formula, space group, case, functional, remark, largest spin moment on one atom [μB]
F6IrNa2, "P-31m, no. 162", -, r2SCAN meta-GGA, -, 0.605
Cs4O4Rh(100) surface, "I4/m, no. 87", 12.9 Å film, HSE06 hybrid DFT, not the ground state, 1.545
Cl5Cs3Mn, "I4/mcm, no. 140", -, DFT-LDA, -, 4.689
LaCrF6, Fm-3m, "(001) surface, 8.4 Å film", HSE06 hybrid DFT, -, 2.466
Sr4IrO6, R-3c, -, mTASK, -, 0.651
Gd2Te3, Pnma, -, LDA+U, -, 6.905
Cu2GaTe4Zn, "I-42m, no. 121", "Cu-site Mn, 1 in 8", HSE06 hybrid DFT, -, 4.536
CmCl3(10-10) surface, "P6_3/m, no. 176", 12.7 Å film, HSE12, -, 6.793